formula  space group  case  functional  remark  result
Ti2AlN  #194  MAX phase, [0001] uniaxial tension, transverse stresses relaxed  PBEsol  not checked against measurements  engineering strain corresponding to the ideal tensile strength 20 %
diamond cubic silicon  -  Pt substitutional complexed with an In substitutional, charge 0, spin 1/2, about Cs symmetry, nucleus: Si with 1 Pt at 2.32 Å and 3 Si at 2.34 to 2.39 Å, 4.02 Å from the atom with the most spin, mean of 2 alike  HSE06  the isotropic part lacks core polarization  isotropic hyperfine constant a(²⁹Si) -17.7 MHz; A_dip(²⁹Si) (A∥ = A_iso + 2A_dip) -6.75 MHz
rhombohedral BaTiO3  R3m  Au on Ba's site  r2SCAN  the spin is unsure  number of unpaired electrons in the +3 charge state 0.0; number of unpaired electrons in the +2 charge state 1; number of unpaired electrons in the +1 charge state 0.0; number of unpaired electrons in the -1 charge state 0.0; local magnetic moment on the Au atom in charge state +2, within its PAW sphere 0.31 Bohr magnetons
amorphous indium gallium zinc oxide with an atomic ratio of In:Ga:Zn = 1:3:2  -  O atom (bonded to 1 Ga and 2 Zn; 2.54 Å from the defect) at an O vacancy with one H 2.2 Å away (charge -1; as H on metal; the missing O was bonded to 3 Ga; the metals nearest to the vacant site are Ga at 1.6 Å, Ga at 1.6 Å, Ga at 2.5 Å, Ga at 3.2 Å and Ga at 3.3 Å)  r2SCAN  such values missed their lab check; a learned potential made the glass; metals trap two of the electrons, and in HSE06 such forms are almost never as stable as charge +1; the sign means little, as η is near 1  ¹⁷O NMR quadrupolar coupling parameter C_Q 4.48 MHz; quadrupole asymmetry parameter η 0.91